First-principles data

The reaction Si-H + HBr → Si-Br + H2 of one molecule with one Si-H bond in a-Si:H with 10 at.% H (H12Si108 model) (minimum over the sampled bonds of this type) was studied in r2SCAN on r2SCAN+rVV10 geometries (remark: barely checked against measurements; a learned potential made the glass; some cells of the glass have a lower form; probably about 0.2 eV too low, to judge by coupled cluster on molecules; the molecule may have easier ways to react; a higher saddle may lie on the way), where its transition-state energy relative to the gas-phase molecule and pristine glass equals 0.41 eV.